formula  system  functional  magnetic moment within the departing fragment's atomic spheres (at 8.77 fs) [μB]  magnetic moment within the departing fragment's atomic spheres (at 17.8 fs) [μB]  magnetic moment within the departing fragment's atomic spheres (at 26.93 fs) [μB]  magnetic moment within the departing fragment's atomic spheres (at 36.19 fs) [μB]  magnetic moment within the departing fragment's atomic spheres (at 45.59 fs) [μB]  magnetic moment within the departing fragment's atomic spheres (at 55.16 fs) [μB]
H-capped Si(111) (one H per first-layer Si) functionalized with 5.2 I per nm² by displacement of H  recoil ejection of SiI from the surface, kick along the outward normal to the group SiI as a whole, which has 3 Si-Si bonds to the surface and whose Si lies 2.45 Å below the highest atom, 1.15 nm² cell at 0 K, one trajectory after a recoil of 29.17 eV, the departing fragment being the kicked atoms with any ligands that hung on them, less any that have broken away  r²SCAN molecular dynamics  0.00  0.00  0.00  0.00  0.00  0.13